Computed values

[r2SCAN+rVV10] SrTe3 (strontium telluride) (P4/mmm, #123): absorption cross section per unit volume of a small sphere in water from 400 to 700 nm = 76 μm²/μm³, absorption cross section per unit volume of a small sphere in water from 700 to 1350 nm = 0.89 μm²/μm³
[r²SCAN] Sr2AuAl7 intermetallic (P4mm, #99): absorption cross section per unit volume of a small sphere in water from 400 to 700 nm = 11 μm²/μm³, absorption cross section per unit volume of a small sphere in water from 700 to 1350 nm = 4.8 μm²/μm³
[r²SCAN] Sc5Al2Bi2 intermetallic (Cmce, #64): absorption cross section per unit volume of a small sphere in water from 400 to 700 nm = 16 μm²/μm³, absorption cross section per unit volume of a small sphere in water from 700 to 1350 nm = 6.7 μm²/μm³
[r²SCAN] LaOs2Si2 (lanthanum osmium silicide) (I4/mmm, #139): absorption cross section per unit volume of a small sphere in water from 400 to 700 nm = 14 μm²/μm³, absorption cross section per unit volume of a small sphere in water from 700 to 1350 nm = 9.3 μm²/μm³
[r²SCAN] Ir2B3 (iridium boride) (P6_3/mmc, #194): absorption cross section per unit volume of a small sphere in water from 400 to 700 nm = 14 μm²/μm³, absorption cross section per unit volume of a small sphere in water from 700 to 1350 nm = 4.2 μm²/μm³
[r²SCAN] Pd4CuSb (palladium copper antimonide) (Cmmm, #65): absorption cross section per unit volume of a small sphere in water from 400 to 700 nm = 24 μm²/μm³, absorption cross section per unit volume of a small sphere in water from 700 to 1350 nm = 5.5 μm²/μm³
[r²SCAN] Y3RhIr2Ga2Sn (Amm2, #38): absorption cross section per unit volume of a small sphere in water from 400 to 700 nm = 15 μm²/μm³, absorption cross section per unit volume of a small sphere in water from 700 to 1350 nm = 6.0 μm²/μm³
[r²SCAN] La2Pt8Sb (Amm2): absorption cross section per unit volume of a small sphere in water from 400 to 700 nm = 16 μm²/μm³, absorption cross section per unit volume of a small sphere in water from 700 to 1350 nm = 4.3 μm²/μm³
[r²SCAN] LiNdGe2 (Pnma): absorption cross section per unit volume of a small sphere in water from 400 to 700 nm = 11 μm²/μm³, absorption cross section per unit volume of a small sphere in water from 700 to 1350 nm = 5.0 μm²/μm³
[r²SCAN] NiCuBi intermetallic (P4/nmm, #129): absorption cross section per unit volume of a small sphere in water from 400 to 700 nm = 16 μm²/μm³, absorption cross section per unit volume of a small sphere in water from 700 to 1350 nm = 5.6 μm²/μm³
[r²SCAN] YMg9Zn2 (I41/amd): absorption cross section per unit volume of a small sphere in water from 400 to 700 nm = 11 μm²/μm³, absorption cross section per unit volume of a small sphere in water from 700 to 1350 nm = 2.5 μm²/μm³
[r²SCAN] ScMg4Pd15 intermetallic (P4/mmm, #123): absorption cross section per unit volume of a small sphere in water from 400 to 700 nm = 16 μm²/μm³, absorption cross section per unit volume of a small sphere in water from 700 to 1350 nm = 6.4 μm²/μm³